First-principles data

Task: estimate the transition-state theory on HSE06-D3(BJ)//r2SCAN+rVV10 result for the reaction Mo(CO)6 → Mo(CO)5* + CO at a full inhibitor layer of 1,2,4-triazole (bound by triazole + OH* → C2H2N3* + H2O; 3.4 per nm²), less one molecule per cell, on OH-terminated amorphous SiO$_{2}$ (4.1 OH nm⁻²) (at a gas pressure of 10 Pa, in a 1.45 nm² simulation cell) (remark: not checked against measurements; one patch of a glass that a learned potential made; the slab has a lower form; with estimated vibrations).
Answer: log10 of the net rate per site in s⁻¹ at 150 °C, ignoring competing reactions -12.8, log10 of the net rate per site in s⁻¹ at 250 °C, ignoring competing reactions -10.4 and log10 of the net rate per site in s⁻¹ at 350 °C, ignoring competing reactions -8.8

Task: estimate the transition-state theory on r2SCAN+rVV10 result for the reaction HfCp(NMe2)3 → C11H22HfN3* + H* (by C-H scission; HfCp(NMe2)3 = (cyclopentadienyl)tris(dimethylamido)hafnium) at a full inhibitor layer of benzaldehyde (bound by benzaldehyde → C7H5O* + ½ H2; 2.0 per nm²) on bare W(110) (1.48 nm² cell, gas at 10 Pa) (remark: not checked against measurements; a product has no bond to the surface, and might desorb; an unconfirmed saddle; assumes that the H is carried off; with estimated vibrations).
Answer: log10 of the net rate per site in s⁻¹ at 150 °C, ignoring competing reactions -4.8, log10 of the net rate per site in s⁻¹ at 250 °C, ignoring competing reactions -5.3 and log10 of the net rate per site in s⁻¹ at 350 °C, ignoring competing reactions -5.5

Q: What does transition-state theory on rev-vdW-DF2//r2SCAN+rVV10 give for the reaction Hf(NMe2)4 → HfC8H24N4(H)* (in which the surface's O-H bond parts, with what it took from the surface in brackets; Hf(NMe2)4 = tetrakis(dimethylamido)hafnium) at a full inhibitor layer of pivalic acid (bound by tBuCOOH + OH* → C5H9O2* + H2O; 3.3 per nm²) on OH-terminated amorphous HfO$_{2}$ (6.7 OH nm⁻²) (at a gas pressure of 10 Pa, in a 1.19 nm² simulation cell) (remark: not checked against measurements; a product has no bond to the surface, and might desorb; an unconfirmed saddle; one patch of a glass that a learned potential made; the product can fall back, so it assumes a further step that takes 1 s; with estimated vibrations)?
A: The log10 of the net rate per site in s⁻¹ at 150 °C, ignoring competing reactions is -31.1, the log10 of the net rate per site in s⁻¹ at 250 °C, ignoring competing reactions is -29.1 and the log10 of the net rate per site in s⁻¹ at 350 °C, ignoring competing reactions is -27.8.

Task: estimate the transition-state theory on rev-vdW-DF2//r2SCAN+rVV10 result for the reaction Si(OH)(OtBu)3 → C12H27O4Si* + H* (by O-H scission, opening one of the surface's Si-N bonds; Si(OH)(OtBu)3 = tris(tert-butoxy)(hydroxy)silane) on amorphous Si$_{3}$N$_{4}$ with surface densities of 4.3 NH$_{2}$ and 4.3 NH per nm² (at a gas pressure of 10 Pa, in a 1.16 nm² simulation cell) (remark: this method missed its lab check on sticking probabilities; a lower path may exist; crowded by its periodic images; its edge-sharing tetrahedra may be unusually reactive; one patch of a glass that a learned potential made; the product can fall back, so it assumes a further step that takes 1 s; the slab has a lower form).
Answer: log10 of the net rate per site in s⁻¹ at 150 °C, ignoring competing reactions 1.6, log10 of the net rate per site in s⁻¹ at 250 °C, ignoring competing reactions -1.4, log10 of the net rate per site in s⁻¹ at 350 °C, ignoring competing reactions -3.7 and log10 of the net rate per site in s⁻¹ at 450 °C, ignoring competing reactions -5.4